| Crystal | Symmetry | System | Theory | Remark | Result |
|---|---|---|---|---|---|
| hexagonal GaN | - | $\mathrm{Au_{i}}$ defect, net charge +1 e | r2SCAN meta-GGA | such values missed their lab check | average change in nitrogen 1s binding energy from its perfect-crystal value for 3 atoms 2.2 Å from the defect center (initial-state approximation) 0.50 eV; initial-state N 1s core-level binding energy shift relative to the pristine crystal for an atom 2.7 Å from the defect center 0.19 eV; initial-state N 1s core-level binding energy shift relative to the pristine crystal for an atom 3.0 Å from the defect center 1.18 eV; average change in nitrogen 1s binding energy from its perfect-crystal value for 2 atoms 3.8 Å from the defect center (initial-state approximation) 0.36 eV |
| wurtzite AlN | P6$_{3}$mc, No. 186 | $\mathrm{Be_{Al}}$-$\mathrm{Ti_{Al}}$ associate, net charge 0 e | r2SCAN meta-GGA | such values missed their lab check | initial-state N 1s core-level binding energy shift relative to the pristine crystal for an atom 1.2 Å from the defect center 0.23 eV; initial-state N 1s core-level binding energy shift relative to the pristine crystal for an atom 1.9 Å from the defect center -0.18 eV; average change in nitrogen 1s binding energy from its perfect-crystal value for 2 atoms 2.5 Å from the defect center (initial-state approximation) 0.49 eV; average change in nitrogen 1s binding energy from its perfect-crystal value for 2 atoms 2.9 Å from the defect center (initial-state approximation) -0.44 eV; initial-state N 1s core-level binding energy shift relative to the pristine crystal for an atom 3.3 Å from the defect center 0.61 eV; initial-state N 1s core-level binding energy shift relative to the pristine crystal for an atom 4.3 Å from the defect center -0.21 eV |
| beta-Si3N4 | P63/m | C on Si's site next to Hf on Si's site, charge 0 | r2SCAN meta-GGA | such values missed their lab check | initial-state N 1s core-level binding energy shift relative to the pristine crystal for an atom 3.2 Å from the defect center -0.45 eV; initial-state N 1s core-level binding energy shift relative to the pristine crystal for an atom 3.4 Å from the defect center -0.19 eV; initial-state Si 2p core-level binding energy shift relative to the pristine crystal for an atom 3.5 Å from the defect center -0.22 eV; average change in silicon 2p binding energy from its perfect-crystal value for 2 atoms 4.1 Å from the defect center (initial-state approximation) 0.26 eV |